We ran LAK on r²SCAN geometries on an O atom (bonded to 2 In and 1 Ga; 3.43 Å from the defect) at an O vacancy holding two H (charge +2; as one H on metal and a hydroxyl; the missing O was bonded to 2 Ga and 1 Zn; nearest metals Ga at 1.7 Å, Zn at 1.9 Å, Ga at 2.5 Å, Ga at 3.1 Å and In at 3.5 Å) in a-In–Ga–Zn–O with cation ratio In:Ga:Zn = 1:3:2 (remark: such values missed their lab check; a learned potential made the glass) and found that its quadrupole coupling C_Q of ¹⁷O is 4.91 MHz. When an O atom (bonded to 2 In, 1 Ga and 1 Zn; 3.60 Å from the defect) at an O vacancy holding one H (charge +1; as H on metal; the missing O was bonded to 2 In and 2 Zn; nearest metals In at 2.2 Å, Zn at 2.3 Å, Zn at 3.2 Å, In at 3.3 Å and Ga at 3.5 Å) in reduced-density amorphous InGaZnO4 (ρ = 5.24 g cm⁻³) is calculated with LAK on r²SCAN geometries (remark: such values missed their lab check; a learned potential made the glass; includes a lasting rearrangement of the glass; the sign means little, as η is near 1), the quadrupole coupling C_Q of ¹⁷O is -1.42 MHz. When an O atom (bonded to 1 In and 2 Ga; 3.02 Å from the defect) at an O vacancy (charge 0; the missing O was bonded to 1 Ga and 2 Zn; nearest metals Zn at 1.6 Å, Ga at 1.6 Å, Zn at 2.2 Å, Zn at 2.6 Å and Ga at 3.3 Å) in a-In–Ga–Zn–O with cation ratio In:Ga:Zn = 1:3:6 is calculated with HSE06 on r²SCAN geometries (remark: such values missed their lab check; a learned potential made the glass), the quadrupole coupling C_Q of ¹⁷O is 5.01 MHz. When an O atom (bonded to 3 In; to 4 In without the defect; 1.99 Å from the defect) at an O vacancy (charge +2; the missing O was bonded to 4 In; nearest metals In at 2.0 Å, In at 2.4 Å, In at 2.5 Å, In at 2.7 Å and In at 3.2 Å) in In2O3 (amorphous) is calculated with HSE06 on r²SCAN geometries (remark: such values missed their lab check; a learned potential made the glass; includes a lasting rearrangement of the glass), the quadrupole coupling C_Q of ¹⁷O is 5.12 MHz. We ran LAK on r²SCAN geometries on an O atom (bonded to 1 In, 1 Ga and 2 Zn at 1.88 to 2.22 Å) in a-In–Ga–Zn–O with cation ratio In:Ga:Zn = 4:1:1 (undefected host, quenched structure no. 4) (remark: such values missed their lab check; a learned potential made the glass) and found that its quadrupole coupling C_Q of ¹⁷O is -3.19 MHz. When an O atom (bonded to 4 Zn; 2.77 Å from the defect) at interstitial H (charge +1; as a hydroxyl; nearest metals Ga at 2.3 Å, Zn at 2.3 Å, Ga at 2.4 Å, Ga at 2.6 Å and Zn at 2.8 Å) in Ga-Zn-O in the amorphous phase (Ga:Zn at. ratio 1:1) is calculated with r²SCAN (remark: such values missed their lab check; a learned potential made the glass), the quadrupole coupling C_Q of ¹⁷O is -2.87 MHz and the field-gradient asymmetry η is 0.47. When an O atom (bonded to 2 Ga and 1 Zn at 1.82 to 2.06 Å) in amorphous In-Ga-Zn oxide (In:Ga:Zn = 1:1:2) (defect-free, quenched sample 2) is calculated with HSE06 on r²SCAN geometries (remark: such values missed their lab check; a learned potential made the glass), the quadrupole coupling C_Q of ¹⁷O is -4.76 MHz. We ran HSE06 on r²SCAN geometries on an O atom (bonded to 1 In and 2 Ga; 2.71 Å from the defect) at interstitial H (charge -1; as H on metal; nearest metals Ga at 1.6 Å, Zn at 2.5 Å, Ga at 2.7 Å, In at 2.9 Å and In at 3.3 Å) in a-In–Ga–Zn–O with cation ratio In:Ga:Zn = 1:4:1 (remark: such values missed their lab check; a learned potential made the glass; usually not the lowest form at this charge) and found that its quadrupole coupling C_Q of ¹⁷O is 6.07 MHz. When an O atom (bonded to 2 In and 1 Ga at 1.80 to 2.08 Å) in In-Ga-O in the amorphous phase (In:Ga at. ratio 2:1) (undefected host, quenched structure no. 1) is calculated with HSE06 on r²SCAN geometries (remark: such values missed their lab check; a learned potential made the glass), the quadrupole coupling C_Q of ¹⁷O is 4.83 MHz. When an O atom (bonded to 1 In and 3 Zn; 2.53 Å from the defect) at interstitial H (charge -1; as H on metal; nearest metals Zn at 1.6 Å, Zn at 1.8 Å, In at 2.2 Å, Zn at 2.6 Å and Zn at 3.4 Å) in amorphous In-Zn oxide (In:Zn = 1:3) is calculated with LAK on r²SCAN geometries (remark: such values missed their lab check; a learned potential made the glass; usually not the lowest form at this charge; includes a lasting rearrangement of the glass), the quadrupole coupling C_Q of ¹⁷O is 1.23 MHz. We ran LAK on r²SCAN geometries on an O atom (bonded to 2 In and 1 Ga; 2.73 Å from the defect) at interstitial H (charge -1; as H on metal; nearest metals In at 1.8 Å, In at 2.6 Å, In at 3.2 Å, In at 3.4 Å and Ga at 3.4 Å) in a-In–Ga–Zn–O with cation ratio In:Ga:Zn = 1:2:1 (remark: such values missed their lab check; a learned potential made the glass; usually not the lowest form at this charge) and found that its quadrupole coupling C_Q of ¹⁷O is 4.35 MHz. We ran LAK on r²SCAN geometries on an O atom (bonded to 4 Zn at 1.93 to 2.08 Å) in amorphous Ga-Zn oxide (Ga:Zn = 1:5) (defect-free, quenched sample 2) (remark: such values missed their lab check; a learned potential made the glass) and found that its quadrupole coupling C_Q of ¹⁷O is -1.91 MHz. When an O atom (bonded to 1 In, 1 Ga and 1 Zn; 2.28 Å from the defect) at interstitial H (charge -1; as a hydroxyl; nearest metals Ga at 2.5 Å, Ga at 2.6 Å, In at 2.8 Å, Ga at 3.1 Å and Ga at 3.1 Å) in a-In–Ga–Zn–O with cation ratio In:Ga:Zn = 2:1:1 is calculated with HSE06 on r²SCAN geometries (remark: such values missed their lab check; a learned potential made the glass; it may ionize in a larger cell; metals trap two of the electrons, and in HSE06 such forms are almost never as stable as charge +1; includes a lasting rearrangement of the glass), the quadrupole coupling C_Q of ¹⁷O is 5.40 MHz. When an O atom (bonded to 4 Zn; 3.52 Å from the defect) at interstitial H (charge -1; as a hydroxyl; nearest metals Zn at 2.4 Å, Zn at 2.4 Å, Zn at 2.6 Å, Zn at 2.8 Å and Zn at 2.9 Å) in In-Zn-O in the amorphous phase (In:Zn at. ratio 1:5) is calculated with LAK on r²SCAN geometries (remark: such values missed their lab check; a learned potential made the glass; it may ionize in a larger cell; metals trap two of the electrons, and in HSE06 such forms are almost never as stable as charge +1; includes a lasting rearrangement of the glass), the quadrupole coupling C_Q of ¹⁷O is 0.79 MHz. When an O atom (bonded to 1 In and 3 Zn at 1.97 to 2.19 Å) (the higher in coupling of 2 such) in a-In–Ga–Zn–O with cation ratio In:Ga:Zn = 1:1:4 (undefected host, quenched structure no. 2) is calculated with LAK on r²SCAN geometries (remark: such values missed their lab check; a learned potential made the glass), the quadrupole coupling C_Q of ¹⁷O is 2.57 MHz. When an O atom (bonded to 3 In and 1 Zn; 2.81 Å from the defect) at an O vacancy (charge +2; the missing O was bonded to 4 In; nearest metals In at 2.3 Å, In at 2.4 Å, In at 2.5 Å, In at 2.6 Å and In at 3.6 Å) in a-In–Ga–Zn–O with cation ratio In:Ga:Zn = 3:1:1 is calculated with HSE06 on r²SCAN geometries (remark: such values missed their lab check; a learned potential made the glass), the quadrupole coupling C_Q of ¹⁷O is 4.75 MHz. We ran r²SCAN with semicore states on an O atom (bonded to 3 Ga at 1.85 to 2.06 Å) in In-Ga-O in the amorphous phase (In:Ga at. ratio 1:5) (undefected host, quenched structure no. 2) (remark: such values missed their lab check; a learned potential made the glass) and found that its quadrupole coupling C_Q of ¹⁷O is 3.26 MHz. We ran LAK on r²SCAN geometries on an O atom (bonded to 3 In and 1 Zn; 3.85 Å from the defect) at interstitial H (charge +1; as a hydroxyl; nearest metals In at 2.6 Å, Zn at 2.6 Å, In at 2.7 Å, In at 2.9 Å and In at 3.0 Å) in amorphous In-Zn oxide (In:Zn = 1:1) (remark: such values missed their lab check; a learned potential made the glass; includes a lasting rearrangement of the glass) and found that its quadrupole coupling C_Q of ¹⁷O is -1.92 MHz. We ran r²SCAN with semicore states on an O atom (bonded to 3 In and 1 Zn at 2.09 to 2.26 Å) in a-In–Ga–Zn–O with cation ratio In:Ga:Zn = 2:2:1 (undefected host, quenched structure no. 4) (remark: such values missed their lab check; a learned potential made the glass; the sign means little, as η is near 1) and found that its quadrupole coupling C_Q of ¹⁷O is -1.87 MHz. We ran HSE06 on r²SCAN geometries on an O atom (bonded to 3 Ga; 3.85 Å from the defect) at interstitial H (charge +1; as a hydroxyl; nearest metals Zn at 2.4 Å, Ga at 2.6 Å, Ga at 2.6 Å, Zn at 2.8 Å and Zn at 2.8 Å) in amorphous Ga-Zn oxide (Ga:Zn = 5:1) (remark: such values missed their lab check; a learned potential made the glass) and found that its quadrupole coupling C_Q of ¹⁷O is 5.32 MHz. When an O atom (neighbours Zn at 1.97 Å (which has 3 O), Zn at 2.00 Å (4 O), Zn at 2.00 Å (5 O), In at 2.29 Å (5 O); 2.99 Å from the defect) at an O vacancy holding one H (charge +1; as H on metal; the missing O was bonded to 1 In, 1 Ga and 1 Zn; nearest metals Ga at 1.8 Å, Zn at 1.9 Å, In at 2.2 Å, In at 3.5 Å and Ga at 3.5 Å) in amorphous In-Ga-Zn oxide (In:Ga:Zn = 2:1:2) is calculated with HSE06 on r²SCAN geometries (remark: such values missed their lab check; a learned potential made the glass), the quadrupole coupling C_Q of ¹⁷O is -3.53 MHz and the field-gradient asymmetry η is 0.61. We ran r²SCAN on an O atom (bonded to 2 In and 1 Ga; 2.83 Å from the defect) at an O vacancy holding two H (charge 0; as two H on metals; the missing O was bonded to 3 In; nearest metals In at 1.7 Å, In at 2.3 Å, In at 2.3 Å, In at 3.1 Å and In at 3.6 Å) in amorphous In-Ga-Zn oxide (In:Ga:Zn = 10:1:1) (remark: such values missed their lab check; a learned potential made the glass) and found that its quadrupole coupling C_Q of ¹⁷O is 6.36 MHz and its field-gradient asymmetry η is 0.18. We ran r²SCAN on an O atom (bonded to 2 In and 2 Zn; 2.48 Å from the defect) at an O vacancy holding two H (charge 0; as two H on metals; the missing O was bonded to 4 In; nearest metals In at 2.1 Å, In at 2.2 Å, In at 2.7 Å, In at 3.0 Å and In at 3.5 Å) in In-Zn-O in the amorphous phase (In:Zn at. ratio 2:1) (remark: such values missed their lab check; a learned potential made the glass; the structure isn't a minimum in HSE06) and found that its quadrupole coupling C_Q of ¹⁷O is -2.76 MHz and its field-gradient asymmetry η is 0.39. We ran r²SCAN on an O atom (bonded to 3 In; 2.53 Å from the defect) at an O vacancy (charge +2; the missing O was bonded to 4 In; nearest metals In at 2.4 Å, In at 2.6 Å, In at 2.6 Å, In at 2.7 Å and Ga at 3.8 Å) in amorphous In-Ga-Zn oxide (In:Ga:Zn = 3:2:1) (remark: such values missed their lab check; a learned potential made the glass) and found that its quadrupole coupling C_Q of ¹⁷O is 6.93 MHz and its field-gradient asymmetry η is 0.62. We ran HSE06 on r²SCAN geometries on an O atom (bonded to 1 In and 2 Ga; 2.84 Å from the defect) at an O vacancy holding one H (charge +1; as H on metal; the missing O was bonded to 3 In and 1 Ga; nearest metals Ga at 1.7 Å, In at 2.2 Å, In at 2.5 Å, Ga at 3.3 Å and In at 3.4 Å) in In-Ga-O in the amorphous phase (In:Ga at. ratio 3:1) (remark: such values missed their lab check; a learned potential made the glass) and found that its quadrupole coupling C_Q of ¹⁷O is 5.58 MHz. When an O atom (bonded to 2 In and 1 Ga at 1.81 to 2.14 Å) in In-Ga-O in the amorphous phase (In:Ga at. ratio 1:1) (undefected host, quenched structure no. 2) is calculated with LAK on r²SCAN geometries (remark: such values missed their lab check; a learned potential made the glass), the quadrupole coupling C_Q of ¹⁷O is 4.94 MHz. When an O atom (bonded to 1 In, 1 Ga and 1 Zn; 2.44 Å from the defect) at interstitial H (charge +1; as a hydroxyl; nearest metals Zn at 2.3 Å, In at 2.6 Å, In at 2.7 Å, In at 2.7 Å and Zn at 3.0 Å) in a-In–Ga–Zn–O with cation ratio In:Ga:Zn = 5:1:3 is calculated with r²SCAN (remark: such values missed their lab check; a learned potential made the glass), the quadrupole coupling C_Q of ¹⁷O is 4.71 MHz and the field-gradient asymmetry η is 0.60. We ran r²SCAN with semicore states on an O atom (bonded to 4 Ga at 1.94 to 2.30 Å) in amorphous Ga2O3 (defect-free, quenched sample 1) (remark: such values missed their lab check; a learned potential made the glass) and found that its quadrupole coupling C_Q of ¹⁷O is -3.56 MHz.